DFT results

compound, theory, remark, segregation energy referenced to the identical defect in bulk MoSi₂ (negative values favor segregation) [eV]
diffusion of the interstitial N along the (112)[1-10] symmetric tilt grain boundary in C11b MoSi2, DFT-PBEsol, not checked against measurements, -1.21